First-principles data

1. LiScZr2O6 [R3]: PBEsol energy of formation -3.32 eV per atom
2. orthorhombic Ge₂Sn₂STe₃ [Pmmm, No. 47]: r2SCAN energy of formation -0.11 eV per atom